| Formula | Symmetry | Case | Method | Remark | E_vac − E_CBM [eV] | expt. |
|---|---|---|---|---|---|---|
| CuPt-ordered In0.5Ga0.5As | - | (11-20)-oriented surface, 8.3 Å thick film | DFT (PBE) | - | 3.68 | - |
| MoSeTe | P63mc | atomically thin sheet, thickness 1 layer | DFT (r2SCAN) | doubtful | 4.34 | - |
| layered hexagonal aluminium nitride | - | (0001)-oriented surface, 18.8 Å thick film | DFT (PBE) | - | 1.97 | AlN (wurtzite, P63mc): electron affinity = 1.9 eV (298 K) |
| ordered InP0.5Sb0.5 | P3m1 | (11-20)-oriented surface, 8.7 Å thick film | DFT (PBE) | - | 3.83 | - |
| InSc2BN4 | Cm | (010)-oriented surface, 6.9 Å thick film | DFT (PBE) | doubtful: the cells may differ in a second way, such as a distortion that only some of them made, so their differences needn't come from the stated change | 2.52 | - |
| InAlAsSb | R3m | (11-20)-oriented surface, 8.6 Å thick film | revPBE+D3 | - | 3.72 | - |
| zinc-blende mercury(II) selenide | - | (110)-oriented surface, 13.1 Å thick film | hybrid DFT (HSE06) | - | 4.82 | - |
| lithium nitride hydride | I41/a | (001)-oriented surface, 7.4 Å thick film | PBE+D4 | - | 1.37 | - |